{"compound": "Sr2Ag2SeTeF2", "space_group": "Cm", "method": "r²SCAN", "formation energy [eV per atom]": -2.20}